DFT-HSE06 run on CoIn2, (101) film, approx. thickness 8 Å, Fe instead of the outermost Co (remark: doubtful: the cells may be in different spin or electronic states, so their differences needn't come from the stated change) finished: density of states within about 0.2 eV of the Fermi energy = 0.308 states/eV per atom
r2SCAN+SOC run on hexagonal Y6NiIn2 in P-62m, Zr on the Y site (Zr_Y) (14-fold site), 1 out of 18 finished: density of states within about 0.4 eV of the Fermi energy = 1.187 states/eV per atom
BLYP run on monoclinic SiP2O7 in P2_1/c, Bi on the Si site (Bi_Si), 1 out of 4 finished: total magnetic moment per cell = 0.994 μB, largest local magnetic moment (spin contribution) = 0.211 μB
r2SCAN+rVV10 run on BaPdNiZn in R3m, (11-20) surface, 8.6 Å film finished: work function Φ = 3.06 eV
AM05 run on PdAu2Sn2Sb2 in C2/m, (110) surface, 7.9 Å film finished: density of states within about 0.2 eV of the Fermi energy = 0.361 states/eV per atom
DFT-PBEsol run on orthorhombic Mo3CrC4 (100) surface in Imm2, film 4.3 angstroms in thickness finished: density of states within about 0.2 eV of the Fermi energy = 0.732 states/eV per atom
DD-r2SCANH run on Cs5HBr4 in Fmmm, Se substituting for Br (site 2 of 2), 1 in 12 (remark: doubtful) finished: total magnetic moment per cell = 1 μB
r2SCAN+SOC run on La2AgCu3As4 in C222, Ge substituting for As (site 2 of 3), 1 in 12 (remark: doubtful: it includes the strain energy of another functional's geometry) finished: ΔE_sub = 0.36 eV